Simulation summary

free-standing (111) slab of polar orthorhombic (Pca21) Hf₀.₅Zr₀.₅O₂ with 6 cation layers, polar axis c, Hf and Zr in alternate planes, with 1 × (OH⁻ added on the positive face and H⁺ added on the negative face), doped with 1 Ti for Hf per 45 Å² cell, dopants in the outermost cation layer at the polarization's positive face | r2SCAN+rVV10 (remark: not checked against measurements) | mean change on doping in the bond vectors of cation layer 1 (counted from the polarization's positive face): 0.16 Å | mean change on doping in the bond vectors of cation layer 2 (counted from the polarization's positive face): 0.03 Å | mean change on doping in the bond vectors of cation layer 3 (counted from the polarization's positive face): 0.01 Å | mean change on doping in the bond vectors of cation layer 4 (counted from the polarization's positive face): 0.00 Å | mean change on doping in the bond vectors of cation layer 5 (counted from the polarization's positive face): 0.00 Å | mean change on doping in the bond vectors of cation layer 6 (counted from the polarization's positive face): 0.00 Å